Simulation summary

[DD-RSH-CAM] Al2PAs in Pmc21, at 4 GPa: calculated Eg^dir = 2.522 eV
[r2SCAN] tetragonal YAlN2 in I-42d: calculated Eg^dir = 3.378 eV
[HSE06] InAl3P4 in P-4m2, at 1 GPa: calculated Eg^dir = 2.266 eV
[DD-RSH-CAM] ZnCd2C3N6 in C2/m, +2% biaxial strain in the (010) plane: calculated Eg^dir = 4.585 eV